At the r²SCAN+rVV10 level, the (101) face of CuMg2AlTe4 [I-42m] shows a surface energy per unit area of 0.54 J/m^2.
At the r²SCAN level, the (201) face of K2SnTe3 [C2/m] shows a surface energy per unit area of 0.08 J/m^2.
According to r²SCAN+U, the (02-21) face of La2CuAlO6 [R-3] (remark: may be polar) has a surface energy per unit area of 1.48 J/m^2.
According to r²SCAN, the (01-15) face of BaSrLaMnSiHF4 [R3m] (remark: may be polar) has a surface energy per unit area of 0.63 J/m^2.
At the r²SCAN level, the (105) face of HfTe [I41md] shows a surface energy per unit area of 1.09 J/m^2.
According to r²SCAN+rVV10, the (210) face of CoBr2 [Pnnm] has a surface energy per unit area of 0.27 J/m^2.
At the r²SCAN level, the (112) face of Rh6BeAl5 [P4/mmm] shows a surface energy per unit area of 2.38 J/m^2.
At the r²SCAN+U level, the (211) face of KFePdF6 [I4/mmm] shows a surface energy per unit area of 0.59 J/m^2.
According to r²SCAN, the (301) surface of MnRhB [Pnma] has a surface energy per unit area of 2.06 J/m^2.
At the r²SCAN level, the (01-12) face of ScMo2Re2C4 [P-3m1] shows a surface energy per unit area of 2.58 J/m^2.
According to r²SCAN, the (011) face of TmB12C2 [Immm] has a surface energy per unit area of 1.78 J/m^2.
According to r²SCAN+rVV10, the (221) surface of Pb3InSe3Br [Pm-3m] has a surface energy per unit area of 0.26 J/m^2.
According to r²SCAN, the (100) face of TlAgS2 [P2/c] has a surface energy per unit area of 0.21 J/m^2.
At the r²SCAN level, the (010) surface of Ti4CrMnInSb [Pmm2] shows a surface energy per unit area of 1.31 J/m^2.
At the r²SCAN level, the (001) surface of chalcopyrite ZnGeP2 [I-42d] shows a surface energy per unit area of 1.00 J/m^2.
According to r²SCAN, the (101) face of Mn3Ir7Al6 [P4mm] has a surface energy per unit area of 2.34 J/m^2.
According to r²SCAN+rVV10, the (021) face of Cs2Ag2PaTe4 [C222] (remark: may be polar) has a surface energy per unit area of 0.41 J/m^2.
According to r²SCAN, the (0001) surface of Ni3Ga2As [P-6m2] (no spin) has a surface energy per unit area of 1.28 J/m^2.
At the r²SCAN level, the (110) face of Nb4V3Mn11 [P4/mmm] shows a surface energy per unit area of 2.05 J/m^2.
According to r²SCAN, the (210) face of CsCl-type RuSi has a surface energy per unit area of 2.00 J/m^2.
At the r²SCAN level, the (110) face of Mg3MoN4 [Fmm2] shows a surface energy per unit area of 1.74 J/m^2.
According to r²SCAN, the (101) face of Mn4CoGe [P42/mmc] (remark: perhaps lowered by a distortion) has a surface energy per unit area of 1.46 J/m^2.
According to r²SCAN, the (0001) face of Tl6IrO12 [R-3] has a surface energy per unit area of 0.53 J/m^2.
At the r²SCAN level, the (201) face of Mn6Zn2CN [P4/mmm] shows a surface energy per unit area of 1.66 J/m^2.